Calculated properties

Crystal  Space group  System  Method  Remark  Result
MgLaZn  P31m  substitutional Ni impurity at the Zn site (next to 6 La and 3 Mg), 1 in 9  DFT-HSE06  -  energy of substitution 0.3 eV
UMo2O6  C2/m  -  DFT-r2SCAN  doubtful  average DOS within approximately ±0.4 eV of the Fermi level 0.290 states/eV per atom; spin polarization ratio near the Fermi energy 72.43 %
In6Ga2Te3Se3S2  Cm  -  MACE-MPA-0+D3(BJ) (machine-learned potential)  -  atomic volume 30 Å³/atom
TaNb4Cu4Si4  I4/m  substitutional Ag impurity at the Cu site, 1 in 8  LDA (VWN)  -  average DOS within approximately ±0.4 eV of the Fermi level 0.339 states/eV per atom